| Crystal | Symmetry | System | Functional | Remark | Surface energy [J/m²] |
|---|---|---|---|---|---|
| Ga4GeSb2Te(101) | I-42m | - | r2SCAN | - | 0.64 |
| SrCdBi2 | I4/mmm | (107) surface | r2SCAN+rVV10 | - | 0.68 |
| Sr4CdTl3(100) | I4/mmm | - | r2SCAN+rVV10 | - | 0.68 |
| MnCoGe(0001) | P63mc | - | r2SCAN | - | 1.32 |
| Sc2MgGe2 | P4/mbm | (100) surface | r2SCAN | - | 1.30 |
| Cu3Ru4O12(321) | Im-3 | - | r2SCAN | - | 1.53 |
| Sr3CrSe5(21-30) | P63/mcm | - | r2SCAN | - | 0.55 |
| SrP8(111) | P-1 | - | r2SCAN | - | 0.56 |
| Th3Si2(211) | P4/mbm | - | r2SCAN | - | 1.36 |
| Ca2Au3In5(151) | Cmc21 | - | r2SCAN+rVV10 | - | 1.01 |
| nickel orthotitanate (Ni2TiO4) | Fd-3m | (110) face | r2SCAN | - | 1.53 |
| Pr3Hg8 | R-3m | (01-18) surface | r2SCAN | - | 0.73 |
| Tl4SiS4(010) | Cc | - | r2SCAN+rVV10 | - | 0.28 |
| Dy3TlS(111) | Pnma | - | r2SCAN+rVV10 | - | 1.31 |
| HfIr2Zn(210) | Fm-3m | - | r2SCAN | - | 2.52 |
| LiSrCd4(10-12) | P6/mmm | - | r2SCAN | - | 0.62 |
| Zr2Fe3Si(10-13) | P63/mmc | - | r2SCAN | - | 2.37 |
| Zr4N | Cmce | (010) surface | r2SCAN+rVV10 | - | 1.91 |
| Ta6Nb5Rh | Immm | (100) surface | PBEsol | - | 2.55 |
| AgCr2Se4 | Fd-3m | (110) surface | r2SCAN | - | 0.70 |
| ZnAlSbTe(01-15) | R3m | - | r2SCAN+rVV10 | may be polar | 0.79 |
| Er3Pt(110) | Pnma | - | r2SCAN | - | 1.24 |
| Sc3Al(0001) | P63/mmc | - | r2SCAN | - | 1.33 |
| orthorhombic nickel arsenate(130) | - | - | r2SCAN+U+rVV10 | - | 1.44 |
| CaCo2O4(201) | Pnma | no spin | r2SCAN+U | - | 2.18 |
| CdSnGeAsP(10-1) | P1 | - | r2SCAN | - | 0.66 |
| mercury indium sulfide thiospinel(100) | - | - | r2SCAN+rVV10 | - | 0.56 |
| BaAg2SiS4(100) | I-42m | - | r2SCAN+rVV10 | - | 0.52 |
| SrMn2F6(11-22) | P-31m | - | r2SCAN+U | - | 0.54 |
| Mg2WO5(100) | Cmcm | - | r2SCAN | - | 0.84 |
| ScMn2Ga5(114) | I4/mmm | - | r2SCAN | - | 1.14 |
| Mg2ZrSn | P4/mmm | (001) surface | r2SCAN | - | 1.09 |